Simulation summary

formula, space group, system, functional, result
Ba2 Hf1 S4, "P21/m, monoclinic", "Hf(Ba)^0 (6-fold site), supercell of 28 atoms", PBEsol0, theoretical widest band gap in the vicinity of the Fermi level 2.408 eV; total spin moment ms of the cell 2 Bohr magnetons; maximum local spin moment 0.791 Bohr magnetons
F6 Pd1 Sr1, "R-3m, rhombohedral", -, B3LYP, theoretical widest band gap in the vicinity of the Fermi level 4.461 eV; theoretical E_LUMO − E_HOMO 4.461 eV
(11-20)-oriented Co1 Ni3 Pd3 surface, "R3m, rhombohedral", thickness t = 6.5 Å, MACE-MPA-0 (machine-learned potential), surface energy γ 1.77 J/m²
Pb2SnS3, Immm, "(001) surface, 12.4 Å film", r2SCAN, conduction band minimum below the vacuum level 3.00 eV